Calculated properties

ilmenite-type GeO3Zn (R-3), small electron polaron; r2SCAN (remark: no self-trapped carrier was found); polaron self-trapping energy: 0.00 eV